First-principles data

Formula & Case & lab value & Method & Remark & Result \\
\hline
Fm-3m Co$_{2}$MnSi(110)/Pnma SrRuO$_{3}$(100) interface & - & - & r²SCAN+rVV10 & - & work of separation 2.22 J/m²; shortest distance across 1.91 Å; contact potential -0.14 eV \\
P6$_{3}$mc InN(11-20) on an I4/mcm RbN$_{3}$(112) substrate & - & - & r²SCAN+rVV10 with HSE06 band edges & - & valence offset (film less substrate) 1.36 eV; conduction offset (film less substrate) -3.51 eV \\
YGe on GaAs(110) & - & - & r2SCAN & - & interface energy -0.70 J/m² \\
α-FeSi$_{2}$/Si(110) interface, with As segregated at the interface & - & - & r2SCAN & - & interface energy 1.24 J/m² \\
RhO$_{2}$/3C-SiC(110) interface & - & - & r2SCAN & - & interface energy -7.26 J/m² \\
BaSn$_{0.75}$Ti$_{0.25}$O$_{3}$/BiInO$_{3}$ heterostructure, pseudomorphic on BiInO$_{3}$(001) & - & - & a dielectric-dependent hybrid+SOC & - & hole barrier from the first layer into the second -0.960 eV; calculated first layer's gap 4.321 eV; calculated second layer's gap 3.432 eV \\
Pnma La2TiO5(001) on F-43m InSb(110) & - & - & r²SCAN+rVV10 & - & work of separation 0.70 J/m²; shortest distance across 2.03 Å; interface dipole -1.41 eV \\
P6$_{3}$/mmc Sc$_{2}$O$_{2}$S(0001) on an I4$_{1}$/amd LuVO$_{4}$(100) substrate & - & - & r²SCAN+rVV10 with HSE06 band edges & - & valence offset (film less substrate) 1.99 eV; conduction offset (film less substrate) 0.82 eV \\
In$_{0.1875}$Al$_{0.25}$Ga$_{0.5625}$N/GaN heterostructure, pseudomorphic on GaN(0001) & - & - & HSE06+SOC & this method failed a lab check: barrier for holes & hole barrier from the first layer into the second -0.030 eV \\
arsenene on MoSi2N4 & - & - & HSE06 with r²SCAN's spin-orbit shift & - & calculated lower sheet's gap 2.396 eV; calculated upper sheet's gap 2.117 eV \\
I-42m Zr$_{3}$GeO$_{8}$(001) on a P4$_{2}$/mmc PtS(101) substrate & - & - & r²SCAN+rVV10 with HSE06 band edges & - & valence offset (film less substrate) -3.14 eV; conduction offset (film less substrate) 1.01 eV \\
WSi2 on ZnO(0001) & - & - & r²SCAN with HSE06 band edges & this method failed its lab check & electron barrier -0.30 eV; hole barrier 2.80 eV \\
R-3m Bi2Se3(0001) on P42/nmc HfO2(101) & - & - & r²SCAN+rVV10 with HSE06 band edges & - & valence offset (film less substrate) 2.27 eV \\
F-43m GaAs(110) on a P6$_{3}$mc InN(11-20) substrate & - & the interface of InN with GaAs: valence band offset = 0.94 eV (in size, (111) face, InN on GaAs(111), type II, photoemission), conduction band offset = 1.66 eV (in size, (111) face, InN on GaAs(111), type II, photoemission) & r²SCAN+rVV10 with HSE06 band edges & - & valence offset (film less substrate) 0.73 eV; conduction offset (film less substrate) 1.35 eV \\
TiSe/Si(111) interface & - & - & r²SCAN with HSE06 band edges & this method failed its lab check & electron barrier 0.58 eV; hole barrier 0.54 eV \\
P21/m ZrSe3(001) on F-43m InSb(110) & - & - & r²SCAN+rVV10 with HSE06 band edges & - & valence offset (film less substrate) -0.13 eV; conduction offset (film less substrate) 0.73 eV \\
largely disordered Al$_{3}$Ni on an a-Al$_{2}$O$_{3}$ substrate, interfacial oxygen 7 nm⁻² & - & - & r2SCAN & a learned potential made the glass; this method failed its lab check & effective work function 3.915 eV \\
R-3m RbDyS$_{2}$(0001)/I4/m Ga$_{2}$Te$_{5}$(100) interface & - & - & r²SCAN+rVV10 & - & work of separation 0.26 J/m²; shortest distance across 3.67 Å; interface dipole -2.94 eV \\
F-43m CuBr(110)/F-43m GaAs(110) interface & - & - & r²SCAN+rVV10 & - & work of separation 0.91 J/m²; shortest distance across 2.29 Å; interface dipole 0.13 eV \\
I4$_{1}$/amd Mo$_{2}$N(101)/R-3m YOF(0001) interface & - & - & r²SCAN+rVV10 with HSE06 band edges & this method failed a lab check: a barrier's change between two metals on one substrate & electron barrier 1.91 eV; hole barrier 4.75 eV \\
I4/mcm V$_{5}$Si$_{3}$(110)/Fm-3m Li$_{2}$Se(110) interface & - & - & r²SCAN+rVV10 with HSE06 band edges & this method failed a lab check: a barrier's change between two metals on one substrate & electron barrier 0.56 eV; hole barrier 3.12 eV \\
AlN/AlGaN (50% Al) heterostructure, pseudomorphic on AlN(10−10) & - & - & HSE06+SOC & - & electron barrier from the first layer into the second -0.707 eV; calculated first layer's gap 5.635 eV; calculated second layer's gap 4.470 eV \\
YGa on GaN(10-10) & - & - & r²SCAN with HSE06 band edges & this method failed its lab check & electron barrier 0.92 eV; hole barrier 2.23 eV \\
P6$_{3}$/mmc PtSb(10-10)/Pnma SrIn$_{2}$O$_{4}$(100) interface & - & - & r²SCAN+rVV10 with HSE06 band edges & this method failed a lab check: a barrier's change between two metals on one substrate & electron barrier 0.69 eV; hole barrier 2.80 eV \\
Pnma LaScO3(001) on Fm-3m Ni(110) & - & - & r²SCAN+rVV10 & this method missed its lab check & static permittivity of the film along the normal 29.6 \\
Sb in place of N at the interface of Pt(311) on GaN(10-10) & 2.02×10¹⁴ per cm² & - & r2SCAN & a nearly equal site gives another shift; a lone dopant may differ; an idealized interface; this method failed its lab check on Si and Ge & energy relative to the main interface site (in place of N, in the interior of GaN) 6.40 eV; energy relative to the main interface site (in place of N, in the sixth atomic layer of GaN) 6.39 eV; energy relative to the main interface site (in place of N, in the third atomic layer of GaN) 4.38 eV; energy relative to the main interface site (in place of N, in the second atomic layer of GaN) 3.09 eV; energy relative to the main interface site (in place of N, in the interface) 0.00 eV \\
P4$_{2}$/mnm TiO$_{2}$(110) on a F-43m TiCoSb(110) substrate & - & - & r²SCAN+rVV10 with HSE06 band edges & - & valence offset (film less substrate) -2.52 eV; conduction offset (film less substrate) -0.54 eV \\
I4/mmm WSi2(001) on Pm-3m RbAu(110) & - & - & r²SCAN+rVV10 & this method failed a lab check: work of separation & work of separation 1.44 J/m² \\
F-43m SiC(110)/Im-3 CoSb$_{3}$(110) interface & - & - & r²SCAN+rVV10 & - & shortest distance across 1.98 Å \\
Nb(110)/h-BN monolayer junction & - & - & r²SCAN+rVV10 with HSE06 band edges & - & electron barrier 1.882 eV; hole barrier 3.738 eV \\
GaAsSb (43.75% Sb)/In$_{0.4375}$Ga$_{0.5625}$As$_{0.9375}$Sb$_{0.0625}$ heterostructure, pseudomorphic on In$_{0.9375}$Al$_{0.0625}$P(001) & - & - & HSE06+SOC & - & electron barrier from the first layer into the second -0.415 eV; hole barrier from the first layer into the second 0.244 eV; calculated first layer's gap 0.743 eV; calculated second layer's gap 0.572 eV \\
P63/mmc Mg(0001) on I41/amd CaCrO4(100) & - & - & r²SCAN+rVV10 & - & shortest distance across 1.89 Å; interface dipole -1.32 eV \\